First-principles data

According to rev-vdW-DF2 on r2SCAN+rVV10 geometries, an isolated Cl atom on a freestanding graphene monolayer with a single C vacancy defect (at its landing spot on the sheet) has a net spin moment of 0.00 Bohr magnetons.
According to HSE06 hybrid DFT, adjacent Mo and Se vacancies in a freestanding 2H-MoSe2 monolayer (remark: may be a broken-symmetry spin state; such sites, shapes and spins missed their lab check) has a net spin polarization N_↑ − N_↓ in the -2 charge state of 0.0 Bohr magnetons.
At the HSE06 hybrid DFT level, a Ga vacancy with added 3 H near the interface of amorphous Al2O3 on amorphous InGaZnO4 (0.4 Å into the amorphous InGaZnO4 from interface 1) (remark: one site in one model) shows an integrated spin density in charge state +2 of 0.00 Bohr magnetons.
According to HSE06 hybrid DFT, oxygen vacancy with 2 incorporated hydrogen atoms near the interface of amorphous Al2O3 on amorphous In3GaZn2O8 (5.2 Å into the a-Al2O3 from interface 1) (remark: one site in one model; the passivant doesn't stay bonded at the defect) has an integrated spin density in charge state +4 of 0.00 Bohr magnetons.
At the HSE06 hybrid DFT level, O_i near the a-Al2O3/a-InGaZn4O7 interface (0.3 Å into the amorphous Al2O3 from interface 2, bonded to 1 Al + 1 O at charge 0, bonded to 2 Al + 1 Ga at charge -2) (remark: one site in one model) shows an integrated spin density in charge state -1 of 1 Bohr magnetons, a d_min of the O atom (bond to Al, q = -1) of 1.827 Å, a Q(O) from IAO analysis, charge state -1 of -0.57 e and a largest Hirshfeld atomic magnetic moment, on O, in charge state -1 of 0.62 Bohr magnetons.
At the HSE06 hybrid DFT level, an O vacancy–NH complex near the amorphous SiO2/amorphous InGaZnO4 interface (model 2) (5.7 Å into the a-SiO2 from interface 2) (remark: one site in one model) shows an integrated spin density in charge state 0 of 0.00 Bohr magnetons.
At the HSE06 hybrid DFT level, O vacancy with added N near the amorphous HfO2/amorphous InGaZn4O7 interface (0.6 Å into the a-InGaZn4O7 from interface 1) (remark: one site in one model; its depth differs with its charge) shows an integrated spin density in charge state +2 of 1 Bohr magnetons, a d_min of the N atom (bond to O, q = +2) of 1.36 Å, a Q(N) from IAO analysis, charge state +2 of -0.31 e and a largest Hirshfeld atomic magnetic moment, on N, in charge state +2 of 0.66 Bohr magnetons.
At the HSE06 hybrid DFT level, oxygen vacancy with 2 incorporated hydrogen atoms near the interface of amorphous HfO2 on amorphous InGa3Zn2O8 (0.1 Å into the a-HfO2 from interface 2) (remark: one site in one model) shows an integrated spin density in charge state +2 of 0.00 Bohr magnetons.
At the HSE06 hybrid DFT level, Mo_Te point defect in suspended monolayer 2H-MoTe2 (remark: the spin is unsure; may be a broken-symmetry spin state; such sites, shapes and spins missed their lab check) shows a net spin polarization N_↑ − N_↓ in the -2 charge state of 2 Bohr magnetons.
At the HSE06 hybrid DFT level, a Si dangling bond (backed by three Si, a model of the Pb1 centre) with As in place of the Si near the interface of SiO2 on (001) silicon (0.7 angstroms inside the silicon from interface 2) (remark: one site in one model) shows an integrated spin density in charge state 0 of 0.00 Bohr magnetons, a d_min of the As atom (bond to Si, q = 0) of 2.393 Å and a Q(As) from IAO analysis, charge state 0 of -0.25 e.
At the HSE06 hybrid DFT level, an N dangling bond (backed by three Ga) near the interface of SiO2 on the polar faces of Al0.25Ga0.75N (1.1 Å into the Al0.25Ga0.75N from interface 2, the N face, (000-1), of Al0.25Ga0.75N against SiO2) (remark: one site in one model) shows an integrated spin density in charge state -1 of 0.00 Bohr magnetons, a d_min of the N atom (bond to Ga, q = -1) of 1.838 Å and a Q(N) from IAO analysis, charge state -1 of -0.92 e.
At the HSE06 hybrid DFT level, oxygen vacancy with 2 incorporated hydrogen atoms near the interface of amorphous Al2O3 on amorphous SiO2 (1.2 Å into the a-Al2O3 from interface 1) (remark: one site in one model; the passivant doesn't stay bonded at the defect) shows an integrated spin density in charge state +3 of 1 Bohr magnetons and a largest Hirshfeld atomic magnetic moment, on Al, in charge state +3 of 0.31 Bohr magnetons.
At the HSE06 hybrid DFT level, interstitial H near the interface of Al2O3 on As-terminated In0.5Ga0.5As(001) (1.3 Å into the In0.5Ga0.5As from interface 2, the lower As-terminated (001) face of In0.5Ga0.5As against Al2O3, bonded to 1 As at charge +1, bonded to 1 As at charge -1) (remark: one site in one model) shows an integrated spin density in charge state +1 of 0.00 Bohr magnetons, a d_min of the H atom (bond to As, q = +1) of 1.523 Å and a Q(H) from IAO analysis, charge state +1 of 0.00 e.
According to HSE06 hybrid DFT, O-vacancy defect near the interface of an amorphous Al2O3 film on amorphous InGa3Zn2O8 (5.0 Å from interface 1 in a-InGa3Zn2O8, coordinated by 2 Ga and 2 Zn) (remark: one site in one model) has an integrated spin density in charge state +1 of 1 Bohr magnetons, a shortest Zn-Ga internuclear distance across the vacancy with the defect in charge state +1 of 2.95 Å and a largest Hirshfeld atomic magnetic moment, on Ga, in charge state +1 of 0.43 Bohr magnetons.
According to HSE06 hybrid DFT, an O vacancy with added H near the interface of orthorhombic Hf0.5Zr0.5O2(100) on amorphous SiO2 (at a depth of 0.7 Å in orthorhombic Hf0.5Zr0.5O2, measured from interface 1) (remark: one site in one model) has an integrated spin density in charge state 0 of 1 Bohr magnetons, a d_min of the H atom (bond to Hf, q = 0) of 1.998 Å, a Q(H) from IAO analysis, charge state 0 of -0.33 e and a largest Hirshfeld atomic magnetic moment, on Zr, in charge state 0 of 0.61 Bohr magnetons.
According to HSE06 hybrid DFT, a regular C-C bond with added H near the interface of SiO2 on the polar faces of 4H-SiC (model 4) (depth 1.1 Å in the 4H-SiC, SiO2 on Si-face (0001), interface 1) (remark: one site in one model; the passivant doesn't stay bonded at the defect) has an integrated spin density in charge state +1 of 0.00 Bohr magnetons, a d_min of the H atom (bond to O, q = +1) of 1.002 Å and a Q(H) from IAO analysis, charge state +1 of 0.41 e.
According to HSE06 hybrid DFT, O vacancy with added S near the amorphous HfO2/amorphous In2O3 interface (2.0 Å into the a-HfO2 from interface 1) (remark: one site in one model) has an integrated spin density in charge state +1 of 1 Bohr magnetons, a d_min of the S atom (bond to Hf, q = +1) of 2.617 Å, a Q(S) from IAO analysis, charge state +1 of -0.24 e and a largest Hirshfeld atomic magnetic moment, on S, in charge state +1 of 0.51 Bohr magnetons.
At the HSE06 hybrid DFT level, an O vacancy with added H near the interface of amorphous Al2O3 on β-Ga2O3(-201) (1.1 Å into the β-Ga2O3 from interface 1) (remark: one site in one model) shows an integrated spin density in charge state +1 of 0.00 Bohr magnetons, a d_min of the H atom (bond to Ga, q = +1) of 1.735 Å and a Q(H) from IAO analysis, charge state +1 of -0.16 e.
According to HSE06-D3(BJ) on r2SCAN+rVV10 geometries, one He atom on defective freestanding ML h-BN (single V_B) (at the penetration transition state) has a net spin moment of 1 Bohr magnetons, a size of the largest atomic moment that opposes the main one (in its PAW sphere) of 0.66 μB, a size of the largest atomic moment (in its PAW sphere) of 0.66 μB and a theoretical Γ–Γ electronic gap with 71 membrane atoms per supercell of 3.09 eV.
At the HSE06 hybrid DFT level, (Ti_MoV_S) pair in suspended monolayer 2H-MoS2 (remark: such sites, shapes and spins missed their lab check) shows a net spin polarization N_↑ − N_↓ in the +1 charge state of 1 Bohr magnetons, a dNN(Ti–S), q = +1 of 2.30 Å, an atomic charge of Ti by Bader partitioning, total charge +1 of 1.70 e, a net spin polarization N_↑ − N_↓ in the 0 charge state of 0.0 Bohr magnetons, a dNN(Ti–S), q = 0 of 2.28 Å and an atomic charge of Ti by Bader partitioning, total charge 0 of 1.69 e.
According to HSE06 hybrid DFT, V_O near an interface of Hf0.5Zr0.5O2/SiO2/Si(001) (0.8 Å into the amorphous SiO2 from interface 3, the second interface of SiO2 with Hf0.5Zr0.5O2, at a site bonded to 1 Hf + 1 Si + 1 Zr) (remark: one site in one model) has an integrated spin density in charge state +2 of 0.00 Bohr magnetons and a shortest Hf-Zr internuclear distance across the vacancy with the defect in charge state +2 of 3.54 Å.
At the HSE06 hybrid DFT level, N incorporated in place of trivalent Si (bonded to three Si) near the interface of the HfO2/Si(001) stack (interface 1 (HfO2 on the upper Si(001) face), 0.6 Å into the Si) (remark: one site in one model) shows an integrated spin density in charge state -2 of 0.00 Bohr magnetons, a d_min of the N atom (bond to Si, q = -2) of 1.684 Å and a Q(N) from IAO analysis, charge state -2 of -1.10 e.
According to HSE06 hybrid DFT, interstitial H near the interface of Al2O3 on Al0.25Ga0.75N(0001) (4.6 Å into the Al0.25Ga0.75N from interface 1, the Ga face, (0001), of Al0.25Ga0.75N against Al2O3, bonded to 1 N at charge +1, bonded to 1 Al + 2 Ga at charge -1) (remark: one site in one model; the H stays a proton, with its electrons on the stack's own atoms) has an integrated spin density in charge state 0 of 1 Bohr magnetons, a d_min of the H atom (bond to N, q = 0) of 1.063 Å, a Q(H) from IAO analysis, charge state 0 of 0.20 e and a largest Hirshfeld atomic magnetic moment, on Ga, in charge state 0 of 0.30 Bohr magnetons.
At the HSE06 hybrid DFT level, Nb on W's site beside N on Se's site in free-standing monolayer 2H-WSe2 (remark: such sites, shapes and spins missed their lab check) shows a net spin polarization N_↑ − N_↓ in the 0 charge state of 0.0 Bohr magnetons, a dNN(Nb–N), q = 0 of 2.00 Å, an atomic charge of Nb by Bader partitioning, total charge 0 of 1.67 e, a dNN(N–W), q = 0 of 1.98 Å, an atomic charge of N by Bader partitioning, total charge 0 of -1.31 e and a net spin polarization N_↑ − N_↓ in the -1 charge state of 1 Bohr magnetons.